Calculated properties

crystal, space group, case, experimental value, functional, remark, result
Ag2ZnCl4, I-42m, -, -, PET-OMat-S+D3(BJ) (machine-learned potential), doubtful: it relaxed to a cell whose proportions differ from the given one's by over 8%, volume 25.8 Å³ per atom
tialite (Al2TiO5), -, uniaxial strain ε = +2.4% along [010], -, rigid-ion Morse (force field), doubtful: it relaxed to a cell whose proportions differ from the given one's by over 8%, "energy relative to the unstrained cell 3.844 meV/atom; uniaxial stress, positive in tension 4.875 GPa"
Hf2PdAl3, "R-3m, #166", -, -, rev-vdW-DF2, -, lowest optical phonon at the zone centre (negative if imaginary) 101.9 cm⁻¹
ordered Ga0.6Al0.4N, "I-4m2, #119", at 4 gigapascals, -, r2SCAN, -, volume 10.8 Å³ per atom
chalcopyrite AgInSe2, -, "+1.5% equibiaxial strain in (110), other strain components zero", "unstrained AgInSe2 (chalcopyrite, I-42d): band gap 1.24 eV (direct)", LAK, -, theoretical smallest direct gap 0.732 eV
Sr3SnSe4, "Cmmm, #65", -, -, optB88-vdW, -, mean electron effective mass 0.30 electron masses
BaCuGe, "P63/mmc, #194", -, -, LDA, -, volume 24.3 Å³ per atom
MoPtZn, P4mm, -, -, HSE06, without LO-TO splitting, highest zone-center phonon frequency 246 cm⁻¹
Mn2FeNi, "Pmm2, #25", at 4 gigapascals, -, MEAM (force field), -, lowest optical phonon at the zone centre (negative if imaginary) 120.6 cm⁻¹
Rh3Ir, "Pm-3m, #221", -, -, PBEsol, -, volume 13.6 Å³ per atom
ordered In0.4Al0.6As0.6P0.4, "R3m, #160", "+1% equibiaxial strain in (0001), other strain components zero", -, HSE06, -, theoretical smallest direct gap 2.062 eV
KRbAg2O4, Amm2, -, -, MACE-MPA-0 (machine-learned potential), -, volume 21.2 Å³ per atom